Simulation summary

## initially bare amorphous InGaZnO4 surface after substitution of 2 Cl for each of 1.7 O atoms per nm², 1.16 nm² slab cell
r2SCAN+rVV10 results
remark: one patch of a glass that a learned potential made
vacuum-referenced VBM of the slab's upper half: -7.46 eV
LUMO level of the upper half of the slab relative to vacuum: -5.69 eV

## restructured fluorinated (10-10)-oriented wurtzite ZnO surface with F, after exchanging 0.7 × 10¹⁴ O atoms/cm² for 2 F apiece, 1.34 nm² slab cell
r2SCAN+rVV10 results
remark: a rebuilt layer, which a real surface needn't reach
vacuum-referenced VBM of the slab's upper half: -7.49 eV
LUMO level of the upper half of the slab relative to vacuum: -5.55 eV

## HBr-adsorbed α-quartz SiO2(0001) (7.0 molecules/nm², initially bare with Si–O–Si termination), 1.44 nm² slab cell
r2SCAN+rVV10 results
remark: a rebuilt layer, which a real surface needn't reach
vacuum-referenced VBM of the slab's upper half: -7.06 eV
LUMO level of the upper half of the slab relative to vacuum: -3.19 eV

## InP (110) surface, bare before adsorption, with 8.2 × 10¹⁴ F atoms/cm² adsorbed, 1.47 nm² slab cell
r2SCAN+rVV10 results
remark: a rebuilt layer, which a real surface needn't reach; this method missed its lab check on level shifts
vacuum-referenced VBM of the slab's upper half: -6.58 eV
LUMO level of the upper half of the slab relative to vacuum: -5.01 eV

## Si0.5Ge0.5(100)-(2×1) surface with one H on each dimer atom, after Br has replaced 3.3 H per nm², 1.23 nm² slab cell
r2SCAN+rVV10 results
remark: one random arrangement of the alloy; this method missed its lab check on level shifts
vacuum-referenced VBM of the slab's upper half: -5.63 eV
LUMO level of the upper half of the slab relative to vacuum: -4.24 eV

## clean (10-10) surface of AlN following HBr adsorption to a coverage of 1.1 molecules/nm², 0.93 nm² slab cell
r2SCAN+rVV10 results
vacuum-referenced VBM of the slab's upper half: -6.23 eV
LUMO level of the upper half of the slab relative to vacuum: -2.94 eV

## initially clean (0001) facet of α-phase Al2O3 with HBr adsorbed to a surface density of 7.3 × 10¹⁴ molecules/cm², 1.37 nm² slab cell
HSE06//r2SCAN+rVV10 results
remark: a rebuilt layer, which a real surface needn't reach
vacuum-referenced VBM of the slab's upper half: -8.13 eV
LUMO level of the upper half of the slab relative to vacuum: -2.51 eV

## 4H-SiC(0001), with one H on each top Si atom, after adsorbing 4.1 HF per nm², 0.98 nm² slab cell
HSE06//r2SCAN+rVV10 results
remark: a rebuilt layer, which a real surface needn't reach; on the hexagonally stacked one of this polytype's two terraces; r2SCAN+rVV10 missed its lab check on level shifts
vacuum-referenced VBM of the slab's upper half: -7.19 eV
LUMO level of the upper half of the slab relative to vacuum: -3.58 eV

## initially bare bixbyite Y2O3(111), after adsorbing 4.6 HCl per nm², 1.94 nm² cell
HSE06//r2SCAN+rVV10 results
remark: a rebuilt layer, which a real surface needn't reach
vacuum-referenced VBM of the slab's upper half: -7.63 eV
LUMO level of the upper half of the slab relative to vacuum: -1.99 eV

## β-Si3N4(0001) (6.0 OH/nm², 6.0 NH/nm²) after F substitution of 6.0 OH/nm², 1.50 nm² slab cell
HSE06//r2SCAN+rVV10 results
remark: the starting surface has a lower form
vacuum-referenced VBM of the slab's upper half: -6.91 eV
LUMO level of the upper half of the slab relative to vacuum: -0.90 eV

## rearranged fluorinated m-HfO2(-111) with surface F, after 2.3 O/nm² are each replaced by 2 F, 1.31 nm² slab cell
r2SCAN+rVV10 results
remark: a rebuilt layer, which a real surface needn't reach
vacuum-referenced VBM of the slab's upper half: -9.19 eV
LUMO level of the upper half of the slab relative to vacuum: -3.67 eV

## initially bare bixbyite In2O3(111), after adsorbing 0.6 HBr per nm², 1.78 nm² cell
HSE06//r2SCAN+rVV10 results
vacuum-referenced VBM of the slab's upper half: -7.30 eV
LUMO level of the upper half of the slab relative to vacuum: -4.76 eV